Q: What does r2SCAN meta-GGA give for TaRhW2 in P4/mmm?
A: The calculated band gap is 0.0 eV.

Experiment gives Au (Fm-3m) a bulk modulus of 166 GPa (approximate).
Q: What does DFT (PBEsol) give for gold (Au)?
A: The B_0 is 175 GPa.